Calculated properties

* Zn2SnO4 (P4122), interstitial H: HSE06 hybrid DFT minimum H–O interatomic distance in charge state +1 0.98 Å